We ran RPBE on the (111) surface of Pt3Al (Pm-3m) and found that its DFT (RPBE) adsorption energy for H* is -0.50 eV, its OH adsorption energy (RPBE) is 0.12 eV and its RPBE adsorption energy of H relative to that of OH is -0.63 eV.
We ran r²SCAN on a neutral missing N atom (v_{N}) in Sc4HfN5 (Immm) (nitrogen chemical potential at its upper limit) and found that its ΔEf is 4.41 eV.
When Bi10Ge4O23 (P1) is calculated with HSE06, the calculated E_gap is 3.11 eV.
We ran r²SCAN on LaPdGa6 (P4/mmm) and found that its theoretical density is 7.25 g/cm³, its ΔE vs. competing phases is -18 meV/atom, its cohesive energy per atom is 3.71 eV atom⁻¹ and its electronic DOS g(EF) is 0.30 per eV per atom.
We ran r²SCAN on RhBe4Ga (F-43m) and found that its bulk modulus K is 171 GPa.
When interstitial He in ScOs4Si2 (P42/mnm) is calculated with r²SCAN, the change in total magnetic moment of the cell on adding one He atom is 0.00 Bohr magnetons.
When Al8NbMo3N16H8 (P6_3/mmc) is calculated with r²SCAN, the bulk modulus K is 82 GPa.
When Ge12Si11 (Pm-3n) is calculated with the study of doping limits (r2SCAN+rVV10, against HSE06's band edges), the p-type doping limit relative to the valence band maximum is -0.22 eV, the n-type Fermi-level pinning position below the conduction band edge is -0.40 eV and the larger of the doping-limit offsets EC − E_lim(n) and E_lim(p) − EV is -0.22 eV.
We ran r²SCAN on the (101) surface of Ba3Al12S20 (Pmn21) and found that its surface energy per unit area is 0.54 J m-2.
We ran HSE06 on beta-V2O5 (P21/m) and found that its calculated E_gap is 2.90 eV. Experimentally, V2O5 (Pmmn) has a band gap of 2.34 eV.
We ran an estimate of Ce³⁺'s light (r2SCAN+U ΔSCF and a learned potential's force constants, scaled to measurement) on Rb2CaMgH6 (P4/mmm) and found that its predicted energy of the 5d–4f luminescence of Ce³⁺ is 1.93 eV.
We ran r²SCAN on Ti2RuIr (P4/mmm) and found that its volume is 14.6 A^3/atom.
When CuSi2P3 (Cc) is calculated with HISS, the calculated electronic band gap at the HISS level is 1.27 eV and the calculated HISS minimum direct gap minus fundamental gap is 0.00 eV.
We ran r²SCAN on BiAl40N39 (Cm) and found that its theoretical density is 3.55 g/cm³, its ΔE vs. competing phases is 94 meV/atom and its cohesive energy per atom is 5.66 eV atom⁻¹.
We ran r²SCAN on Ra2B2O5 (P2_1/c) and found that its bulk modulus K is 58 GPa.
We ran r2SCAN+U on KCu3Ni3In(P2O7)4 (P2) and found that its volume is 11.1 A^3/atom.